DFT results

With r2SCAN+rVV10//rev-vdW-DF2, we obtain for COOH on a NiSi(010) surface terminated by both Ni and Si atoms (indexed with b < a < c) (remark: the same calculation in rev-vdW-DF2 missed its lab check) a reaction energy to form it from the gases H₂O, CH₄ and H₂ of 1.00 eV.

With HISS, we obtain for the point defect Cᵢ in α-aluminum(III) oxide [R3̄c] (total spin moment of 0 μB in the +2 charge state and 1 μB in the +1 charge state, with a metastable structure in the +2 charge state) (remark: the same atoms are lower as another defect; one charge is never the lowest (negative U); from an extrapolated curve; such values missed their lab check) a reorganization energy in charge state +1, from the optimized geometry of charge state +2 of 5.64 eV and a Huang–Rhys S of the final charge state +1 after a vertical transition at the geometry of charge state +2 of 93.